Computed values

With r2SCAN meta-GGA, we obtain for NaLaTi$_2$O$_6$ (Pmn2$_1$) an E$_b$ (hydrogenic donor) of 0.3 meV, an orbit radius of a donor electron in the hydrogenic model of 89.0 Å and a static dielectric constant for point-charge screening of 289.9.

With r2SCAN meta-GGA, we obtain for NaSr4O4F (I4/m) an E$_b$ (hydrogenic donor) of 44.01 meV, an orbit radius of a donor electron in the hydrogenic model of 11.5 Å and a static dielectric constant for point-charge screening of 14.2.

Calculations on Cd2InGaGe2N6 (Pna21) with r2SCAN meta-GGA yield an E$_b$ (hydrogenic donor) of 15.3 meV, an orbit radius of a donor electron in the hydrogenic model of 41.1 Å and a static dielectric constant for point-charge screening of 11.4.

Calculations on La3GaOS5 (Pnma) with r2SCAN meta-GGA yield an E$_b$ (hydrogenic donor) of 26.96 meV, an orbit radius of a donor electron in the hydrogenic model of 13.7 Å and a static dielectric constant for point-charge screening of 19.2.

Calculations on Ca$_7$PbSe$_6$S$_2$ (P4/mmm) with r2SCAN+rVV10 yield an E$_b$ (hydrogenic donor) of 35.1 meV, an orbit radius of a donor electron in the hydrogenic model of 12.7 Å and a static dielectric constant for point-charge screening of 16.0.

Calculations on CsY2InSe4 (Pm) with r2SCAN meta-GGA yield an E$_b$ (hydrogenic donor) of 94.2 meV, an orbit radius of a donor electron in the hydrogenic model of 6.2 Å and a static dielectric constant for point-charge screening of 12.7.

With r2SCAN meta-GGA, we obtain for Dion–Jacobson layered perovskite CsBa$_2$Nb$_3$O$_{10}$ an E$_b$ (hydrogenic donor) of 3.62 meV, an orbit radius of a donor electron in the hydrogenic model of 23.9 Å and a static dielectric constant for point-charge screening of 95.1.

With r2SCAN+rVV10, we obtain for CdIn$_2$SnP$_4$ (I$\bar{4}$2m) an E$_b$ (hydrogenic donor) of 6.4 meV, an orbit radius of a donor electron in the hydrogenic model of 87.4 Å and a static dielectric constant for point-charge screening of 12.9.

With r2SCAN+rVV10, we obtain for Sr3SnSe3S (R3m) an E$_b$ (hydrogenic donor) of 12.3 meV, an orbit radius of a donor electron in the hydrogenic model of 30.4 Å and a static dielectric constant for point-charge screening of 18.6.

Calculations on Tl$_4$Sn$_3$O$_{12}$ (P$\bar{1}$) with r2SCAN meta-GGA yield an E$_b$ (hydrogenic donor) of 5.0 meV, an orbit radius of a donor electron in the hydrogenic model of 69.9 Å and a static dielectric constant for point-charge screening of 20.6.

With DFT-LDA, we obtain for hexagonal InGaO$_3$ (P6$_3$/mmc) an E$_b$ (hydrogenic donor) of 23.5 meV, an orbit radius of a donor electron in the hydrogenic model of 25.7 Å and a static dielectric constant for point-charge screening of 11.9.

Calculations on ordered Sn$_{1.5}$Ge$_{1.5}$N$_4$ (R$\bar{3}$m) with r2SCAN meta-GGA yield an E$_b$ (hydrogenic donor) of 8.9 meV, an orbit radius of a donor electron in the hydrogenic model of 48.9 Å and a static dielectric constant for point-charge screening of 16.7.

With r2SCAN+rVV10, we obtain for Mg$_2$In$_3$As$_3$Te$_2$ (Imm2) an E$_b$ (hydrogenic donor) of 9.8 meV, an orbit radius of a donor electron in the hydrogenic model of 65.1 Å and a static dielectric constant for point-charge screening of 11.3.

With r2SCAN meta-GGA, we obtain for double perovskite Ba$_2$ScSbO$_6$ an E$_b$ (hydrogenic donor) of 28.25 meV, an orbit radius of a donor electron in the hydrogenic model of 12.4 Å and a static dielectric constant for point-charge screening of 20.2.

With r2SCAN meta-GGA, we obtain for GaSi$_3$C$_3$N (Pm) an E$_b$ (hydrogenic donor) of 62.0 meV, an orbit radius of a donor electron in the hydrogenic model of 11.4 Å and a static dielectric constant for point-charge screening of 10.2.

With r2SCAN meta-GGA, we obtain for ZnInGaON$_2$ (Cc) an E$_b$ (hydrogenic donor) of 14.8 meV, an orbit radius of a donor electron in the hydrogenic model of 43.1 Å and a static dielectric constant for point-charge screening of 11.3.

With r2SCAN+rVV10, we obtain for Pb$_2$CdS$_3$ (P$\bar{3}$m1) an E$_b$ (hydrogenic donor) of 0.7 meV, an orbit radius of a donor electron in the hydrogenic model of 126.9 Å and a static dielectric constant for point-charge screening of 79.0.

With r2SCAN+rVV10, we obtain for HgZn4Te3Se2 (P1) an E$_b$ (hydrogenic donor) of 9.3 meV, an orbit radius of a donor electron in the hydrogenic model of 65.0 Å and a static dielectric constant for point-charge screening of 11.9.

Calculations on In$_7$AsP$_6$ (R3) with r2SCAN+rVV10 yield an E$_b$ (hydrogenic donor) of 5.6 meV, an orbit radius of a donor electron in the hydrogenic model of 100.1 Å and a static dielectric constant for point-charge screening of 12.9.

With r2SCAN+rVV10, we obtain for Mg$_2$Hg$_2$TeSe$_3$ (C2) an E$_b$ (hydrogenic donor) of 11.7 meV, an orbit radius of a donor electron in the hydrogenic model of 47.5 Å and a static dielectric constant for point-charge screening of 13.0.

Calculations on Ag$_2$Hg$_2$SiS$_5$ (C2) with r2SCAN meta-GGA yield an E$_b$ (hydrogenic donor) of 6.5 meV, an orbit radius of a donor electron in the hydrogenic model of 54.8 Å and a static dielectric constant for point-charge screening of 20.3.

With r2SCAN+rVV10, we obtain for Zn$_2$InAsTe$_2$ (Imm2) an E$_b$ (hydrogenic donor) of 7.8 meV, an orbit radius of a donor electron in the hydrogenic model of 77.2 Å and a static dielectric constant for point-charge screening of 12.0.

With r2SCAN meta-GGA, we obtain for lime (CaO) an E$_b$ (hydrogenic donor) of 66.25 meV, an orbit radius of a donor electron in the hydrogenic model of 7.6 Å and a static dielectric constant for point-charge screening of 14.0.

With r2SCAN meta-GGA, we obtain for ordered GaSb$_{0.2}$As$_{0.8}$ (I$\bar{4}$) an E$_b$ (hydrogenic donor) of 2.9 meV, an orbit radius of a donor electron in the hydrogenic model of 169.6 Å and a static dielectric constant for point-charge screening of 14.4.